First-principles data

hybrid DFT (HSE06) run on hexagonal lanthanum oxide, Mn at an interstitial site (Mn_{i}) (remark: a lower state may be missing; less sure for a partly filled d or f shell; r2SCAN misplaces the host's 4f levels; the host's gap may be too narrow; this method missed its lab check) finished: (+/-) defect level above the top of the valence band = 4.52 eV, (+/-) defect level below the bottom of the conduction band = 0.72 eV, (-/3-) defect level above the top of the valence band = 4.78 eV, (-/3-) defect level below the bottom of the conduction band = 0.45 eV, (3-/5-) defect level above the top of the valence band = 4.88 eV, (3-/5-) defect level below the bottom of the conduction band = 0.36 eV
r2SCAN-D4//ωB97X-D3(BJ) run on gas-phase ligand exchange Rh(EtCp)(CO)2 + AlCl3 → RhCl(CO)2 + Al(EtCp)Cl2 (remark: not checked against measurements) finished: molar reaction enthalpy ΔrH at T = 298 K = 147.7 kJ mol⁻¹
r2SCAN with HSE06 band edges run on magnesium aluminate spinel, Sn dopant on a Mg site (Sn_{Mg}) (remark: a further charge may be stable) finished: most positive thermodynamically stable charge state = 2 e, lowest stable net charge = 0.00 e
r2SCAN+rVV10//rev-vdW-DF2 run on SiH2Cl2 adsorbed on Ni/Si-terminated NiSi(111) precovered with 1.9 (EtCp) per nm², in-plane cell area 1.54 nm² (remark: the same calculation in rev-vdW-DF2 missed its lab check on clean surfaces; an adsorbed state may be short-lived) finished: energy of adsorption (negative = exothermic) = -0.48 eV
BEEF-vdW on rev-vdW-DF2 geometries run on uncoated GaN(10-10) substrate, ordered monolayer of the sulfonic acid C12H26O3S (R-SO3H → RSO3* + H*, R = dodecyl, H* on a surface anion), grafting density 3.04 molecules/nm², 1 per simulation cell (remark: this kind of calculation missed its lab check; such changes were mostly too negative) finished: coating-induced vacuum level shift without band bending = -0.29 eV
r2SCAN+rVV10 run on polar orthorhombic (Pca21) Hf0.25Zr0.75O2 with Ti on 3.12% of the cation sites, stress-free, one quasi-random Zr24Hf7TiO64 cell (remark: not checked against measurements) finished: a-axis length = 5.258 angstrom, b-axis lattice constant = 5.041 angstrom, c lattice parameter = 5.067 angstrom
DFT (r2SCAN) run on amorphous In-Ga oxide (In:Ga = 1:5), O atom (bonded to 1 In and 2 Ga; 3.68 Å from the defect) at an O vacancy (charge 0; the missing O was bonded to 3 Ga; nearest metals Ga at 1.9 Å, Ga at 2.2 Å, Ga at 2.4 Å, Ga at 2.6 Å and Ga at 3.9 Å) (remark: such values missed their lab check; a learned potential made the glass) finished: oxygen-17 quadrupolar coupling C_Q = -4.03 MHz, quadrupolar asymmetry parameter ηQ = 0.53
collision-limit rate theory on ωB97M-V//ωB97X-D3(BJ) run on Ga(OH)F2 + H2O → Ga(OH)2F + HF (gas-phase protonolysis) (remark: this method missed its lab check on rates; no saddle was found, and the real rate may be far lower) finished: upper limit to log10 of the reaction efficiency k/k_coll at 100 °C (high-pressure limit) = -3.6, upper limit to log10 of the reaction efficiency k/k_coll at 200 °C (high-pressure limit) = -3.0, upper limit to log10 of the reaction efficiency k/k_coll at 300 °C (high-pressure limit) = -2.5, upper limit to log10 of the reaction efficiency k/k_coll at 400 °C (high-pressure limit) = -2.3
PBEsol ΔSCF on r2SCAN+rVV10 geometries run on clean (110) surface of tungsten, surface W atom (bonded to 10 W, and to S of the adsorbate; level with the adsorbate-free surface's top heavy atom; one of 4 alike) beside reacted COS (split into CO (on W) and S (on W)), at a coverage of 0.88/nm² (remark: its lab check passed, but had no case like this; other products may be lower) finished: W 4f7/2 core-level binding energy relative to EF (calibrated against one experimental peak) = 31.28 eV, tungsten 4f7/2 core-electron binding energy shift (ΔCEBE) from the same level in the substrate = -0.11 eV
rev-vdW-DF2 run on amorphous Si3N4 with 4.3 NH2 and 4.3 NH per nm², band of the Si-N stretch of NH2 bonded to Si (2 modes per cell) at the reacting site after the step N-H* + Hf(NMe2)4 → N-Hf(NMe2)3* + HNMe2, 1.2 nm² cell (remark: not checked against measurements; one small patch, and a learned potential made the glass; the product may have lower forms) finished: infrared intensity per cell for polarization perpendicular to the surface = 26 km/mol
LAK with a full core hole on r2SCAN geometries run on low-density a-InGaZnO4 (ρ = 5.24 g/cm³), O atom (neighbours Ga at 1.84 Å (which has 4 O), In at 2.08 Å (5 O), In at 2.18 Å (5 O)), quenched, defect-free, sample ID 6, 1 eV broadening applied, energy calibrant: measured ZnO peak (remark: not checked against measurements; a learned potential made the glass) finished: peak absorption cross section at the oxygen K edge (1st peak out of 3) = 1.05 Mb, maximum cross-section σ_max of O K-edge absorption peak 2 of 3 = 1.01 Mb, oxygen K-edge X-ray absorption cross section at peak 3 of 3 = 0.46 Mb
r2SCAN+rVV10 run on fluorinated monoclinic HfO2(-111) surface (18.3 F/nm²), F atom (bonded to H, and to Hf of the surface; donating an H bond to F) of intact adsorbed HF, at a coverage of 0.76/nm² (remark: the surface is metastable, as it has a lower form; a bond of the surface opens) finished: bonded F–H distance = 1.01 angstrom, F–Hf(surf) bond length = 2.25 angstrom, H-to-acceptor separation in the H bond donated to fluorine = 1.34 angstrom, height h above the top non-H atom of the adsorbate-free slab = 0.0 angstrom
DFT (PBEsol) run on OH-terminated α-cristobalite SiO2(101) with 4.9 single Si-OH groups per nm², band of the O-H stretch of OH bonded to Ir and Si (one mode per cell) at the reacting site after the step O-H* + Ir(EtCp)(cod) → O-Ir(cod)* + EtCpH (cod = 1,5-cyclooctadiene), in-plane cell area of 1.6 nm² (remark: such values missed their lab check in r2SCAN+rVV10; another conformer than in r2SCAN+rVV10; the product may have lower forms) finished: band position (harmonic approximation) = 3377 cm^-1
hybrid DFT (HSE06) run on H_i close to the Ge(110)–GeO2 boundary, 2.4 Å from interface 2 into the Ge, q = +1: bonded to 2 Ge, q = -1: bonded to 1 Ge (remark: one site in one model) finished: net spin polarization N↑ − N↓ in charge state +1 = 0.00 Bohr magnetons, shortest bond length of the H atom, to Ge, charge state +1 = 1.667 angstrom, net atomic charge on the H atom from IAO population analysis, charge state +1 = -0.10 e
DD-r2SCAN run on 3C-silicon carbide in F-43m, #216, Be dopant on a Si site (Be_{Si}), total magnetization (μB): 1 for q = -1, 0 for q = -2 finished: (-/2-) defect level above the top of the valence band = 1.41 eV, (-/2-) defect level below the bottom of the conduction band = 1.19 eV [experiment: SiC (phase not stated): defect level above the valence band 0.42 eV (for Be, Hall mobility, acceptor, one of two levels of double acceptor, simplified analysis, Hall measurements), defect level above the valence band 0.6 eV (for Be, acceptor, second of two levels, simplified model analysis, Hall measurements)]
optB88-vdW//rev-vdW-DF2 run on (110) facet of RuAl, Al/Ru-terminated, with adsorbed OH, in-plane cell area 1.01 nm² (remark: not checked against measurements; the surface itself rearranges) finished: average formation energy per adsorbate at a coverage of 13.8 nm⁻², relative to gas-phase H2O and H2 = -0.79 eV, average formation energy per adsorbate at a coverage of 15.8 nm⁻², relative to gas-phase H2O and H2 = -0.71 eV